DFT results

When Ba₄Bi₂O (No. 107) is calculated with r²SCAN, at 0 K, by one route, the spontaneous polarization is 9.9 μC/cm2. We ran r²SCAN+rVV10, at 0 K, by one route on CdBeSe₂ (No. 33) and found that its spontaneous polarization is 59.1 μC/cm2.